Calculated properties

Formula & Functional & Remark & BDE(0 K) [eV] \\
\hline
gas-phase dissociation SiMe3(OtBu) → SiMe2(OtBu) + CH3 & ωB97M-V//ωB97X-D3(BJ) & not checked against measurements & 4.04 \\
dissociation of gaseous Ni(OAc) into Ni and OAc & CCSD(T)//ωB97X-D3(BJ) & not checked against measurements & 4.28 \\
gas-phase dissociation InMe(OH2) → In(OH2) + CH3 & B2GP-PLYP-D3(BJ)//ωB97X-D3(BJ) & not checked against measurements & 2.27 \\
gas-phase dissociation Ga(allyl)Me2 → Ga(allyl)Me + CH3 & PBE0-D3(BJ)//ωB97X-D3(BJ) & not checked against measurements & 3.07 \\